Calculated properties

- YAuSe2 (#113): r2SCAN avg. Bader charge (Y) 1.96 e, avg. Bader charge (Au) -0.13 e, avg. Bader charge (Se) -0.92 e
- Fr2Ca3I8 (#12): r2SCAN+rVV10 avg. Bader charge (Fr) 0.84 e, avg. Bader charge (Ca) 1.53 e, avg. Bader charge (I) -0.78 e
- AgOF2 (#5): r2SCAN+rVV10 avg. Bader charge (Ag) 1.25 e, avg. Bader charge (O) 0.00 e, avg. Bader charge (F) -0.63 e
- La3MgZn8 (#160): r2SCAN avg. Bader charge (La) 1.13 e, avg. Bader charge (Mg) 1.41 e, avg. Bader charge (Zn) -0.60 e
- Ca2PdAu (#225): r2SCAN avg. Bader charge (Ca) 1.36 e, avg. Bader charge (Pd) -1.32 e, avg. Bader charge (Au) -1.41 e
- Ca3Pt4Zn4 (#71): r2SCAN avg. Bader charge (Ca) 1.42 e, avg. Bader charge (Pt) -1.35 e, avg. Bader charge (Zn) 0.29 e
- CsTmMnTe3 (#63): r2SCAN+rVV10 avg. Bader charge (Cs) 0.78 e, avg. Bader charge (Tm) 1.80 e, avg. Bader charge (Mn) 0.89 e, avg. Bader charge (Te) -1.15 e
- C11H9Cl2N3O5 (#2): r2SCAN+rVV10 avg. Bader charge (C) 0.29 e, avg. Bader charge (H) 0.15 e, avg. Bader charge (O) -0.67 e, avg. Bader charge (N) -0.23 e, avg. Bader charge (Cl) -0.22 e
- RbYbSiS4 (#19): r2SCAN+rVV10 avg. Bader charge (Rb) 0.85 e, avg. Bader charge (Yb) 1.88 e, avg. Bader charge (Si) 2.71 e, avg. Bader charge (S) -1.36 e
- NiPt2In4 (R-3m): r2SCAN avg. Bader charge (Ni) -0.24 e, avg. Bader charge (Pt) -1.18 e, avg. Bader charge (In) 0.65 e
- VSe2 (#187): r2SCAN+rVV10 avg. Bader charge (V) 1.36 e, avg. Bader charge (Se) -0.68 e
- Sr3CuTa2O9 (#12): r2SCAN+U avg. Bader charge (Sr) 1.65 e, avg. Bader charge (Cu) 1.30 e, avg. Bader charge (Ta) 2.96 e, avg. Bader charge (O) -1.35 e